{"formula": "HfCoAs", "sg": "P4/nmm", "xc": "r2SCAN", "heat of formation [eV/atom]": -0.7}
{"formula": "Zn7Ni5Zr", "sg": "Imm2", "xc": "r2SCAN", "magnetic moment per atom [μB per atom]": 0.0}